Simulation summary

compound; space group; system; functional; remark; result
methyl-terminated OSG (SiCOH) with Me/Si ≈ 0.67 (Si27C18O45H54 cell); -; reaction Si-CH3 + H2O → Si-OH + CH4 of one molecule with one Si-CH3 bond, attack on Si bonded to 3 O and 1 C, cleaving one typical 1.84 Å bond to C that carries 3 H and 1 Si, at 110°, 111° and 111° to that bond; transition-state theory on r2SCAN+rVV10; "not checked against measurements; the glass is a bond-switching model; no tunnelling or back reaction"; log10(A/s⁻¹) at 900 °C (ZPE term included in A) 11.0
the reaction WCl5* + AlH3Cl* → WHCl5* + AlH2Cl* on W(110); -; -; r2SCAN+rVV10//rev-vdW-DF2; "the same calculation in rev-vdW-DF2 missed its lab check; the barrier may be far too high, as the path may not begin at the reactant's lowest pose; only an estimate, as no saddle converged"; barrier height from the separately adsorbed reactants 1.90 eV
bcc Mo(110) metal-to-metal contact with an interfacial layer of melt-quenched TaN, ca. 10 Å thick; -; ensemble mean of 3 small samples, stack listed upward from the bottom, close-packed rows parallel; r²SCAN; "this method missed its lab check; a learned potential made the glass; it has moments that may be an artifact"; "W_sep,rigid at the weakest cut 4.95 J/m^2; relaxed W_sep, weakest rigid-cut plane 3.76 J/m^2"
amorphous InGaZnO4; -; reaction In-O + H2O → In-OH + H-O of one molecule with one In-O bond, at one 2.12 Å bond picked for a low transition state, with the attacked In bonded to 6 O, and the leaving O to 1 Zn and 2 In at angles of 116° and 138° to the bond; r2SCAN+rVV10; "barely checked against measurements; a learned potential made the glass; other bonds change too; probably about 0.2 eV too low, to judge by coupled cluster on molecules; the search is unsure in glasses with a metal; includes the molecule's move from another atom, where it may react more easily; the attacked bond doesn't fully break"; ETS − E(lowest state of the molecule beside the bond) 0.11 eV
isolated system of one neutral scandium atom and one neutral tin atom; -; b = 0 trajectory on the lowest electronic state found, as a function of relative translational energy; scalar-relativistic PBE0; not checked against measurements; "distance of closest approach at 1 eV 2.073 Å; distance of closest approach at 3 eV 1.925 Å; distance of closest approach at 10 eV 1.688 Å; distance of closest approach at 30 eV 1.428 Å; distance of closest approach at 100 eV 1.121 Å; distance of closest approach at 300 eV 0.845 Å"
Rh; No. 225; interstitial nitrogen at a coherent (111) twin boundary; RPBE on r2SCAN geometries; not checked against measurements; "E_seg at the most favorable fault site, negative for attraction to the fault 0.053 eV; segregation energy at the lowest-energy site near the fault (negative = bound) 0.010 eV"
the gas-phase dissociative ionization e⁻ + MeCpH → MeCp⁺ + H + 2 e⁻; -; parent molecule: 1-methylcyclopentadiene; CCSD(T)//ωB97X-D3(BJ); a ground state's spin is unsure; Eth (thermochemical, 0 K) 11.53 eV
magnesium-doped wurtzite ZnO (50% of cation sites); -; σ = 0, Zn24Mg24O48 SQS (one configuration), homogeneous P reversal, wurtzite → h-BN-like → inverted wurtzite; r2SCAN+rVV10; -; "½ΔP on switching, c-axis component 80.6 μC cm⁻²; anion switching displacement relative to the cations (mean) 1.177 Å; path-averaged Z* per anion -2.00 e"
Zr(NMe2)4 adsorbed on fluorinated monoclinic HfO2(-111), with 18.3 F per nm²; -; non-dissociative adsorption, θ = 0.76 nm⁻²; r2SCAN+rVV10; "not checked against measurements; the surface is metastable, as it has a lower form; a bond of the surface opens"; E_ads (negative for stable adsorption) -2.81 eV
h-BN; -; Ni_i; HSE06; "a lower state may be missing; a charge may not be stable; this method missed its lab check"; lower end of the stable charge-state range -2 e
NiAl; Pm-3m; free-standing 1.82 nm thick (110) film, 9 atomic layers, with 8.6 H atoms/nm² adsorbed in an ordered layer on the top face, 300 K, current along [1-10]; PBEsol on rescaled r2SCAN geometries; not checked against measurements; "ballistic conductance divided by width (Gb/W) 17.3 G₀/nm; area-specific ballistic conductance G_bal/A 0.735 ×10¹⁵ S/m²; ballistic conductance per area normalized to the bulk value 0.713; σ/σ_bulk (same constant τ) 0.572; ballistic conductance normalized to the clean-film value in the same crystallographic direction 0.812"
reaction Ir(EtCp)(chd)* + O* → Ir(cyclo[CH2CHCHCHCHCH])(EtCp)* + OH* on Ir(111) precovered with 7.4 O per nm²; -; 1.61 nm² cell, chd: 1,3-cyclohexadiene; harmonic transition-state theory on r2SCAN+rVV10//rev-vdW-DF2; "the same calculation in rev-vdW-DF2 missed its lab check on clean surfaces' barriers; includes a transfer of charge that depends on the cell, and is probably overstated; an adsorbed state may be short-lived; the barrier may be too high, as the path starts above the reactants' lowest state; may be too fast, as any rise to the separated fragments isn't counted"; "log10 of the forward rate constant in s⁻¹ at 200 °C, per site at unit coverages 2.2; log10 of the forward rate constant in s⁻¹ at 300 °C, per site at unit coverages 4.0; log10 of the forward rate constant in s⁻¹ at 400 °C, per site at unit coverages 5.3"